DFT results

r²SCAN run on BaV3O8 (space group #11), Ru dopant on a vanadium site (site 2 of 3), substituted fraction x = 1/12 finished: M_tot per cell = 3 μ_B
r²SCAN run on Ba2ScTaO6 (space group #123), neutral Sc-on-Ta antisite defect, 40 atoms/cell finished: mean radial displacement of the defect's first coordination shell (positive outward) = 0.093 angstrom, maximum host-atom displacement = 0.098 angstrom
PET-MAD-S 1.6 (machine-learned potential) run on La2C2N4ClF (space group #6) finished: enthalpy of formation = -1.68 eV atom⁻¹
r2SCAN+SOC run on Ti3AuAl2 (space group #65), (010) slab, d_slab = 5.9 Å finished: surface energy per unit area = 1.94 J/m²
r2SCAN+SOC run on BaIr4Ge6 (space group #121), neutral Ir vacancy, 33 atoms/cell finished: density of states N(E) averaged over approximately EF ± 0.4 eV = 0.287 states/eV per atom
MACE-MPA-0 (machine-learned potential) run on SrPdZnSn2 (space group #129) finished: B0 = 54 GPa
r²SCAN run on CrNi4 (space group #87) finished: density of states N(E) averaged over approximately EF ± 0.2 eV = 1.194 states/eV per atom
GGA-PBEsol run on ordered Mg0.2Hg0.6Zn0.2Te (space group #160) finished: volume = 32.9 Å³/atom
HLE17 run on TaNbVN3 (space group #156) finished: R(589 nm) = 44.59 %, refractive index n (λ = 589 nm) = 3.933, optical extinction coefficient at a wavelength of 589 nm = 2.014, refractive index n (λ = 193 nm) = 2.032, optical extinction coefficient at a wavelength of 193 nm = 2.663
HSE06 run on Ga2NP (space group #26), (110) slab, d_slab = 15.2 Å finished: mean nearest-neighbour distance = 2.030 angstrom, slab thickness between the outermost nuclei = 14.01 angstrom, shortest nearest-neighbor distance = 1.815 angstrom
r²SCAN run on MnAs2F12 (space group #2), freestanding sheet, 2-layer stack finished: electron affinity (EA) = 5.30 eV
GGA-PBEsol run on Ba2HgPSb (space group P21/m) finished: volume = 34.3 Å³/atom
GGA-PBEsol run on CuGa2Te4 (space group #121), neutral H interstitial defect, supercell size: 35 atoms, reference: pure elements finished: formation enthalpy = 0.25 eV
LDA run on Po2SO3 (space group #224) finished: calculated energy band gap = 0.39 eV
r²SCAN run on lutetium oxyorthosilicate (space group #14), Nb dopant on a Lu site (site 2 of 2), substituted fraction x = 1/8 finished: substitutional energy = 4.69 eV
BEEF-vdW run on Sr2NiCuSb2 (space group #187) (remark: doubtful) finished: density of states N(E) averaged over approximately EF ± 0.4 eV = 0.501 states/eV per atom
HSE06+D3(BJ) run on Hf3PtS8 (space group #10), freestanding sheet, layer number N = 1 finished: electron affinity (EA) = 4.78 eV
LDA run on Ga7As5Sb2 (space group #8) finished: calculated HOMO-LUMO energy gap ΔEHL = 0.000 eV
HSE06 run on M'-lutetium tantalate (space group #13), vanadium dopant on a Ta site, substituted fraction x = 1/4 (remark: doubtful: it includes the strain energy of another functional's geometry) finished: substitutional energy = 2.33 eV
optB88-vdW run on Y4Ir2Pd (space group #166), (10-11) slab, d_slab = 8.2 Å (remark: doubtful: it includes the strain energy of another functional's geometry) finished: surface energy per unit area = 1.49 J/m²
PBEsol+D3(BJ) run on orthorhombic SiP2 (space group Pnma), sheet, 2 layers finished: ionization energy = 5.57 eV
r2SCAN+rVV10 run on Y3PdIn2Al3 (space group #157), neutral B interstitial defect, 27 atoms/cell finished: density of states N(E) averaged over approximately EF ± 0.4 eV = 0.341 states/eV per atom
HSEsol run on V3B3C (space group Cmcm), (001) surface, 5.9 Å film finished: density of states N(E) averaged over approximately EF ± 0.2 eV = 0.286 states/eV per atom
r2SCAN+D3(BJ)-ATM run on arsenic selenide, S dopant on a Se site (3-fold site) in a sheet, substituted fraction x = 1/27 finished: electron affinity (EA) = 4.50 eV